Computed values

[HISS] interstitial O in amorphous In-Ga oxide (In:Ga = 3:1), at a site where it rests at charge 0 as a peroxide ion, with O bonded to Ga at 2.07 Å, In at 2.25 Å, In at 2.61 Å, and O bonded to In at 2.05 Å, In at 2.19 Å (remark: a learned potential made the glass; not checked against measurements, and a related check on crystals missed; a single hole may be bound too weakly; one site in one model; includes a lasting rearrangement of the glass; a lower form of another sort isn't counted): (2-/-) defect level below the bottom of the conduction band = 0.99 eV, (2-/-) defect level above the top of the valence band = 2.24 eV
[r²SCAN] Cl_O in amorphous Ga-Zn oxide (Ga:Zn = 1:2), at an O site with original bond lengths of 1.86 and 1.88 Å (Ga–O) and 1.96 Å (Zn–O) (remark: a learned potential made the glass; not checked against measurements; one site in one model; in a larger cell the conduction band may take its electrons; includes a lasting rearrangement of the glass): (-/+) defect level below the bottom of the conduction band = -0.64 eV
[HSE06 (relaxed in HSE06)] Cl_O in amorphous In-Ga oxide (In:Ga = 1:1), O site with d(O–Ga) = 1.83 Å and d(O–In) = 2.09, 2.10 Å in the defect-free cell (remark: a learned potential made the glass; not checked against measurements; one site in one model; one of its charges may have a lower form; the ion has left its site, so it's more like an interstitial near a neutral vacancy; includes a lasting rearrangement of the glass): (-/+) defect level below the bottom of the conduction band = -0.74 eV
[HSE06] O interstitial in amorphous In-Ga-Zn-O (In:Ga:Zn = 2:1:1), site whose relaxed geometry at charge 0 is a peroxide anion, cation neighbors In at 2.12 and 2.22 Å for one O, Zn at 2.01 Å and In at 2.16 Å for its partner (remark: a learned potential made the glass; not checked against measurements, and a related check on crystals missed; a single hole may be bound too weakly; one site in one model): (-/0) defect level below the bottom of the conduction band = -0.07 eV, (2-/-) defect level below the bottom of the conduction band = 0.75 eV, (2-/-) defect level above the top of the valence band = 1.50 eV
[DD-RSH-CAM] rhombohedral MoS2, Ga replacing Mo (GaMo) (remark: a charge may not be stable; this method missed its lab check): (3-/2-) defect level below the bottom of the conduction band = 0.11 eV
[HSE06] O_i in a-InGaZnO4 (quench rate 270 K/ps), at a site where it rests at charge 0 as a peroxide ion, with O bonded to Zn at 2.00 Å, In at 2.09 Å, and O bonded to In at 2.12 Å, Zn at 2.27 Å, Zn at 2.32 Å (remark: a learned potential made the glass; not checked against measurements, and a related check on crystals missed; the RPA puts such levels lower in energy; one site in one model; includes a lasting rearrangement of the glass): (2-/0) defect level below the bottom of the conduction band = 1.29 eV
[HSE06] Hf on B's site in free-standing monolayer h-BN (remark: depends on the cell's size; the electrons may not be bound; the conduction band edge is a weakly bound state; such values missed their lab check): (-/0) defect level below the bottom of the conduction band = -0.03 eV
[r²SCAN] chlorine incorporated in place of oxygen in an amorphous oxide of In, Ga and Zn in the atomic ratio 2:2:1, O site with Ga–O = 1.93 Å, In–O = 2.09, 2.15 Å and Zn–O = 2.15 Å before defect formation (remark: a learned potential made the glass; not checked against measurements; one site in one model; one of its charges may have a lower form; in a larger cell the conduction band may take its electrons; includes a lasting rearrangement of the glass): (-/+) defect level below the bottom of the conduction band = -0.69 eV
[HSE06] interstitial hydrogen in amorphous indium magnesium oxide (In:Mg = 5:1), 145-atom supercell, sample 4 (remark: a learned potential made the glass; not checked against measurements; the RPA puts such levels lower in energy): conduction band minimum minus the (+1/-1) transition level from the lowest formation energy over sites in each charge state (only the hydride included for -1) = -1.18 eV, Ec − E(+1/-1), lowest-energy site for each charge state = -0.77 eV
[HISS] N on O's site in amorphous In-Ga oxide (In:Ga = 1:5), at an O site originally bonded to Ga at 1.84 Å, Ga at 1.91 Å, Ga at 1.95 Å (remark: a learned potential made the glass; not checked against measurements, and a related check on crystals missed; a single hole may be bound too weakly; one site in one model): (0/+) defect level below the bottom of the conduction band = 1.67 eV, (-/0) defect level below the bottom of the conduction band = 1.53 eV, (0/+) defect level above the top of the valence band = 2.43 eV, (-/0) defect level above the top of the valence band = 2.57 eV